GGA-PBEsol predicts that diffusion of phosphorus along the Σ5 (310)[001] symmetrical tilt grain boundary in body-centered cubic molybdenum (remark: the same calculation in r2SCAN missed its lab check) has an energy of the segregated solute minus that at its most stable site in bulk Mo of -1.46 eV.

RPBE gives B diffusion along the coincidence interface of Mo(110) with Si-terminated 3C-SiC(111) (6:5 surface unit cells, twist angle 19.5°, in-plane strain in SiC of 2.3% and 0.2%) (remark: the same calculation in r2SCAN missed its lab check; an idealized interface; some host atoms leave their sites in the lowest form) an energy of the segregated solute minus that at its most stable site in bulk Mo of -1.89 eV.